monoclinic In2IrO5 (space group P2_1/c) was studied in r²SCAN (remark: the magnetic order is undecided), where its net magnetic moment μ equals 0.1 μ_B/atom.

fresnoite (Ba2TiSi2O8) was studied in HSE, where its calculated minimum direct energy gap equals 6.00 eV, its volumetric mass density equals 4.39 g/cm3 and its energy relative to the most stable decomposition products equals -12 meV per atom. As measured, Ba2TiSi2O8 (P4bm) has a density of 4.446 g/cm³ (fresnoite, tetragonal, single crystal).